At the r2SCAN+rVV10//rev-vdW-DF2 level, the reaction CH2CNCH* + O* → CH2CNC* + OH* on Ir(111) (remark: not checked against measurements) shows a Δ<sub>r</sub>E for separately adsorbed species of 0.22 eV.
According to HSE06 ΔSCF on r2SCAN+rVV10 geometries, an F atom (in HF, which has no bond to the surface; bonded to H; donating an H bond to O) of reacted SF4 (split into F2OS (with O from the slab, with no bond to the surface), HF (with H from the slab, with no bond to the surface) and F (on Al)) on non-crystalline Al<sub>2</sub>O<sub>3</sub> carrying 7.2 OH per nm² of surface (coverage 0.90 per nm²) (remark: not checked against measurements; one small patch, and a learned potential made the glass; the surface is metastable, as it has a lower form; other products may be lower) has a F 1s core-electron binding energy (CEBE) shift referenced to the mean CEBE of the inequivalent F atoms attached to S in an isolated SF<sub>4</sub> molecule of -3.26 eV.
According to RPBE//rev-vdW-DF2, the reaction 1/2 Co2(CO)8(g) → Co(s) + 4 CO(g) (remark: this method missed its lab check, putting depositions too far uphill) has a ΔE<sub>el</sub> for the reaction of 2.66 eV, a free energy change of the reaction at 200 °C, 1 bar of each gas of 0.00 eV, a free energy change of the reaction at 300 °C, 1 bar of each gas of -0.51 eV and a free energy change of the reaction at 400 °C, 1 bar of each gas of -1.01 eV.
According to r²SCAN, substitutional P on the Si site at the Si-terminated CoSi<sub>2</sub>(111)/Ta-terminated WC-type TaN(0001) coincidence interface (one solute atom per 0.86 nm², matched at 7:12 surface cells, rotated by 10.9°, TaN strained by -2.2% and -2.2%) (remark: this method missed its lab check; an idealized interface, with no sites tried inside the TaN; the conductor would break within itself first) has an effect of solute on work of separation, per solute atom, Rice-Wang (positive = cohesion-enhancing, negative = embrittling), TaN-side fracture surface carrying the solute of -0.41 eV and an areal change in work of separation caused by the solute (negative if embrittling), solute on the TaN fracture surface of -0.08 J/m^2.
According to RPBE//r2SCAN+rVV10, the removal of one surface atom as Al(g) on Al(111) slab, initially bare, with O surface coverage of 1.2 atoms per square nanometre (0.83 nm² cell) (remark: not checked against measurements; an upper bound) has a ΔE<sub>removal</sub> at the most favorable site found, with any ligands drawn from the surface of 3.99 eV.
According to r²SCAN, an O atom (bonded to 1 In, 1 Ga and 1 Zn; 3.19 Å from the defect) at an O vacancy holding one H (charge +1; as H on metal; the missing O was bonded to 2 In and 1 Zn; nearest metals In at 2.0 Å, Zn at 2.1 Å, In at 2.1 Å, Ga at 3.5 Å and In at 3.5 Å) in amorphous oxide with a metal composition of In:Ga:Zn = 4:2:3 (remark: not checked against measurements; a learned potential made the glass; without the cell's charged background, about 0.2 eV higher per unit of positive charge; with the core hole its sign may differ) has an initial-state O 1s binding energy relative to the average for oxygen in the defect-free film of -0.12 eV and an initial-state O 1s core-level binding energy shift relative to the same atom in the defect-free structure of 0.13 eV.
According to harmonic transition-state theory on optB88-vdW//rev-vdW-DF2, the surface reaction N(CH<sub>3</sub>)<sub>3</sub>_ads → CH<sub>3</sub>N(CH<sub>2</sub>)CH<sub>3</sub>_ads + H_ads on single-crystal Ru(0001) (remark: the same calculation in rev-vdW-DF2 missed its lab check on barriers) has a base-10 logarithm of the forward reaction rate constant in s⁻¹ at 200 °C of 6.2, a base-10 logarithm of the forward reaction rate constant in s⁻¹ at 300 °C of 7.4, a base-10 logarithm of the forward reaction rate constant in s⁻¹ at 400 °C of 8.2, a base-10 logarithm of the per-site reverse rate constant in s⁻¹ at 300 °C and unit coverages of 4.4 and a log10 of the probability of reaction per surface impingement from the gas at 300 °C of 0.0.
According to LDA, wurtzite GaN with Sc on 25% of the cation sites ((0001) film at -1% biaxial strain, one quasi-random Ga36Sc12N48 cell, uniform polarization reversal through the layered hexagonal structure) (remark: not checked against measurements) has a barrier height for polarization switching of 438.7 meV per formula unit and an energy of the switched state relative to the initial state, with the dopant sites unchanged of 1.7 meV per formula unit.
At the PBEsol on HSE06 geometries level, a vacancy of Ga in InGaZnO4 [P2/m] (Ga and Zn ordered in rows, charge -2, spin 1/2, about Cs symmetry, nucleus: O with 3 In at 2.09 to 2.10 Å, 3.22 Å from the atom with the most spin) (remark: this charge is never the stable one; a lower, rearranged state exists; the state is in doubt) shows a Fermi contact hyperfine coupling a<sub>iso</sub> of ¹⁷O of -6.96 MHz, an anisotropic ¹⁷O hyperfine coupling constant b (A∥ = a + 2b) of -10.3 MHz, an eQV_zz/h at the ¹⁷O nucleus of 2.45 MHz and a local spin population from Voronoi analysis of 0.069 electrons.
According to harmonic transition-state theory on RPBE//rev-vdW-DF2, the dissociation of adsorbed WO(C<sub>2</sub>H<sub>5</sub>)Cl<sub>3</sub> into adsorbed WO(C<sub>2</sub>H<sub>4</sub>)Cl<sub>3</sub> and H on W(110) has a base-10 logarithm of the forward reaction rate constant in s⁻¹ at 200 °C of 2.3, a base-10 logarithm of the forward reaction rate constant in s⁻¹ at 300 °C of 3.9 and a base-10 logarithm of the forward reaction rate constant in s⁻¹ at 400 °C of 5.0.
According to ωB97M-V/SMD//B3LYP-D4 with no outer waters, the aqueous [Mn(C<sub>6</sub>H<sub>5</sub>O<sub>7</sub>)(H<sub>2</sub>O)<sub>4</sub>]⁻ ion (octahedral, sextet, ligand bound by 2 carboxyl O, protonated at alcohol O; ligand, in any protonation state: citrate) has an intrinsic atomic orbital (IAO) charge of the Mn atom of 1.45 e, an intrinsic atomic orbital charge on the citrate ligand of -2.59 e, a mean net charge per inner-sphere water molecule in the intrinsic atomic orbital basis of 0.04 e, a highest IAO charge on any H atom of 0.431 e and a Mn spin population of 4.79.
According to r2SCAN on r2SCAN+rVV10 geometries, the adsorbed product of the step N-H* + ZrCl4 → N-ZrCl3* + HCl on β-Si3N4(0001) with 6.0 NH2 and 6.0 NH per nm² (coverage 0.67 per nm²) (remark: the product may have lower forms) has a change in vacuum level on adsorption (after minus before) of 1.68 eV.